Computed values

Diffusion of interstitial carbon in cubic trinickel silicide (Ni3Si) in #221 (at the top of the highest barrier on the 3D diffusion pathway, 4 Ni neighboring C) was studied in r²SCAN, where its d_min(C-Ni) equals 1.73 Å, its d(C–nearest ideal Ni site) equals 1.23 Å and its site-to-site distance d for the C jump equals 2.45 Å.